C8H10N2 (P21/c); HSE06+D3(BJ); theoretical band gap 7.75 eV
intermetallic LaMnTiPb₂ (I4̄m2); MACE-MPA-0 (machine-learned potential) (remark: not the ground state); lowest optical phonon at the zone centre (negative if imaginary) 37.21 cm⁻¹
CoPtNi₂Si₅ (cobalt platinum nickel silicide) (Imm2), +4.5% biaxial strain in the (001) plane, other dimensions held; TM; density of states within about 0.2 eV of the Fermi level 0.445 states/eV per atom
2H-cuprous aluminate, +2.4% uniaxial strain along [11-20], other dimensions held; r²SCAN; theoretical smallest direct gap 2.874 eV
intermetallic Cu₂Pt (P3̄m1); PET-OMat-S (machine-learned potential); volume 13.3 Å³ per atom
RbAlP (C2/m), on the lattice of RbInP; PET-MAD-S 1.6 (machine-learned potential); bulk modulus 16 GPa
CdZrN₂ (cadmium zirconium nitride) (I4₁/amd); WC; theoretical smallest direct gap 1.627 eV
intermetallic Mg₂CdY₃Cu₃ (Amm2), -2.25% biaxial strain in the (001) plane; r2SCAN+D3(BJ)-ATM; density of states within about 0.2 eV of the Fermi level 0.730 states/eV per atom; energy relative to the unstrained cell 7.647 meV/atom; mean in-plane stress, positive in tension -2.552 GPa
Sr₂CoPt₃Si₄ (strontium cobalt platinum silicide) (P4̄m2); PET-OMat-S (machine-learned potential); lowest optical phonon at the zone centre (negative if imaginary) 66.96 cm⁻¹
HfAgSi₂ (hafnium silver silicide) (P4/nmm); r²SCAN; elastic constant C33 169.9 GPa; elastic constant C44 81.30 GPa; Poisson's ratio (Hill average) 0.256; longitudinal speed of sound in a polycrystal 5.182 km/s; transverse speed of sound in a polycrystal 2.970 km/s; elastic Debye temperature 384.8 K
Hf₂Ge (hafnium germanide) (I4/mcm); rMS-RPBEl; density of states within about 0.2 eV of the Fermi level 0.404 states/eV per atom
TiNiGe (titanium nickel germanide) (P6̄m2); PBEsol; elastic constant C13 104.1 GPa; elastic constant C33 217.1 GPa; elastic constant C44 82.98 GPa; Poisson's ratio (Hill average) 0.286; longitudinal speed of sound in a polycrystal 6.194 km/s; transverse speed of sound in a polycrystal 3.392 km/s